Formula; Symmetry; Functional; Remark; Maximum zone-center phonon frequency (no LO-TO splitting) [cm^-1]
In3PAs2; Imm2; SevenNet-0 (machine-learned potential); without LO-TO splitting; 288
Ga2PdPtZr2; #187; MACE-MPA-0 (machine-learned potential); without LO-TO splitting; 214
Sr2Sn2Bi; Cmmm; PET-OMAD-S (machine-learned potential); without LO-TO splitting; 174
ZnCd2SeTe2; #36; Stillinger-Weber (force field); without LO-TO splitting; 307
Au4TiMg; #65; DFT (PBEsol); without LO-TO splitting; 267
IrHfGe; #186; DFT (PBEsol); without LO-TO splitting; 233
FeCrSi; #216; DFT (PBEsol); without LO-TO splitting; 395
Pd6Ca2Ge3; #189; PET-OMAD-S (machine-learned potential); without LO-TO splitting; 244
Bi2Sb2STe5; #10; rVV10; without LO-TO splitting; 153
InBi2S4I; #12; MACE-MPA-0 (machine-learned potential); without LO-TO splitting; 283
Ti4GaAlN2; P-6m2; DFT (PBEsol); without LO-TO splitting; 617
AlGa3Ba; #107; MACE-MPA-0 (machine-learned potential); without LO-TO splitting; 262